First-principles data

α-quartz SiO2 (space group P3221), Zr on Si's site next to interstitial F, charge 0, spin 1/2, about C1 symmetry, nucleus: Zr with 4 O at 1.91 to 2.16 Å and 1 F at 2.07 Å, part of the defect, 2.16 Å from the atom with the most spin by PBEsol on HSE06 geometries → net spin on the atom (in its Voronoi cell) -0.006 electrons
AlH(CH3O)(CH3)···CH3OH precursor complex on the gas-phase protolysis pathway to AlH(CH3O)2 + CH4, singlet state by PW6B95-D3(BJ)//ωB97X-D3(BJ) (remark: not checked against measurements) → enthalpy at 298 K relative to the separated reactants -81.8 kJ/mol
tantalum mononitride (space group P-6m2), vacancy-mediated yttrium diffusion, occupying the Ta lattice site, associated with a missing Ta atom by optB86b-vdW on r2SCAN geometries (remark: the same calculation in r2SCAN missed its lab check) → activation energy of diffusion at a fixed vacancy concentration 2.97 eV
hydroxylated alpha-Al2O3 (0001) carrying 15.3 × 10¹⁴ bridging OH/cm², band of the bend of CH bonded to two C (mixed with the bend of CH bonded to two C and Hf; the 7th highest in wavenumber of 7 such; one mode per cell) at the reacting site after the step O-H* + Hf(MeCp)2Me(OMe) → O-Hf(MeCp)2(OMe)* + CH4, cell covering 1.4 square nanometres by rev-vdW-DF2 (remark: not checked against measurements; the product may have lower forms) → infrared intensity (per cell, field normal to the surface) 4.4 km/mol
rutile stannic oxide, nearest-neighbor Sb_{Sn}–V_{Sn} pair, charge -2, spin 1/2, about C1 symmetry, nucleus: Sn with 6 O at 1.93 to 2.12 Å, 2.09 Å from the atom with the most spin by HSE06 hybrid DFT (remark: not fully relaxed; the isotropic part lacks core polarization) → principal ¹¹⁹Sn hyperfine value (smallest in size) 149 MHz, principal ¹¹⁹Sn hyperfine value (middle in size) 150 MHz, principal ¹¹⁹Sn hyperfine value (largest in size) 168 MHz
reaction Ru(Me-amd)2(CO)2* → Ru(CH3NC(CH3)NCH2)(Me-amd)(CO)2* + H* on Ru(10-15) precovered with 5.9 Si per nm², 1.69 nm² cell, Me-amd: N,N'-dimethylacetamidinate by harmonic transition-state theory on r2SCAN+rVV10//rev-vdW-DF2 (remark: the same calculation in rev-vdW-DF2 missed its lab check on clean surfaces' barriers; an adsorbed state may be short-lived; may be too fast, as any rise to the separated fragments isn't counted) → log10 of the forward rate constant in s⁻¹ (200 °C) 5.6, log10 of the forward rate constant in s⁻¹ (300 °C) 7.0, log10 of the forward rate constant in s⁻¹ (400 °C) 8.1
otherwise H-saturated Ge(110), reaction Br* + H* → HBr(g) (recombinative desorption) at two top atoms that face each other across a trough (Ge-Br and Ge-H), cell cross-section 1.36 nm² parallel to the surface by r2SCAN+rVV10 (remark: not checked against measurements) → reaction energy (to the separated products) 2.56 eV, reaction energy (to the adsorbed products, before desorption) 2.26 eV, desorption energy of the gaseous product 0.30 eV
decomposition of surface-bound CH3CH2I to surface-bound C2H5 and I on Rh(111) with 9.9 coadsorbed CO per nm², 1.01 nm² of surface per periodic cell by harmonic transition-state theory on RPBE//rev-vdW-DF2 (remark: the reactant is unbound in this method, so this means little) → log10 of the forward rate constant in s⁻¹ (200 °C) -1.1, log10 of the forward rate constant in s⁻¹ (300 °C) 1.3, log10 of the forward rate constant in s⁻¹ (400 °C) 3.0